Calculated properties

A 2D sheet of Sn2SeTe was studied in HSE12, where its calculated direct band gap equals 0.844 eV.